Calculated properties

With transition-state theory on optB88-vdW//r²SCAN+rVV10, we obtain for bis(ethylcyclopentadienyl)ruthenium adsorbed on a full inhibitor layer of ethanethiol (bound by EtSH → C2H5S* + ½ H2; 5.0 per nm²), less one molecule per cell, on clean TiN(100) (1.78 nm² supercell) (remark: not checked against measurements; with estimated vibrations) an Arrhenius E$_a$ for molecular desorption at 250 °C of 1.05 eV, a log10 k$_{des}$ (k$_{des}$ in s⁻¹) for desorption of the intact molecule at 150 °C of 5.7, a log10 k$_{des}$ (k$_{des}$ in s⁻¹) for desorption of the intact molecule at 250 °C of 8.1 and a log10 k$_{des}$ (k$_{des}$ in s⁻¹) for desorption of the intact molecule at 350 °C of 9.7. With ωB97M-V//r²SCAN+rVV10, we obtain for the reaction Hf(NMe2)4 → HfC8H24N4(H)* (in which the surface's O-H bond parts, with what it took from the surface in brackets; Hf(NMe2)4 = tetrakis(dimethylamido)hafnium) at a full inhibitor layer of isopropanol (bound by iPrOH + OH* → C3H7O* + H2O; 5.0 per nm²) on amorphous HfO$_2$ surface with an OH density of 6.7 nm⁻² (1.19 nm² supercell) (remark: not checked against measurements; a product has no bond to the surface, and might desorb; one patch of a glass that a learned potential made) an energy of the adsorbed products relative to the separated reactants of 0.57 eV.